{"formula": "α-quartz SiO2", "case": "point defect Na_i, charge 0, spin 1/2, about C1 symmetry, nucleus: O with 2 Si at 1.60 to 1.72 Å and 1 Na at 2.18 Å, 1.72 Å from the atom with the most spin", "xc": "HSE06", "remark": "this charge is never the stable one", "a_iso(¹⁷O) [MHz]": -30.8, "electron–nuclear dipolar coupling constant T for ¹⁷O (A∥ = A_iso + 2T) [MHz]": -2.51, "¹⁷O C_Q [MHz]": -5.81, "electric field gradient asymmetry parameter": 0.29, "net unpaired spin inside the atomic Voronoi polyhedron [electrons]": 0.022, "s-orbital spin population in the atom's PAW sphere [electrons]": 0.003}
{"formula": "monoclinic HfO2", "case": "point defect Au_Hf, charge 0, spin 1/2, about C1 symmetry, nucleus: O with 1 Au at 1.98 Å and 2 Hf at 2.09 to 2.13 Å, 2.77 Å from the atom with the most spin", "xc": "HSE06", "remark": "this charge is never the stable one", "a_iso(¹⁷O) [MHz]": -5.64, "electron–nuclear dipolar coupling constant T for ¹⁷O (A∥ = A_iso + 2T) [MHz]": -3.35, "¹⁷O C_Q [MHz]": -7.38, "electric field gradient asymmetry parameter": 0.39, "net unpaired spin inside the atomic Voronoi polyhedron [electrons]": 0.017, "s-orbital spin population in the atom's PAW sphere [electrons]": 0.001}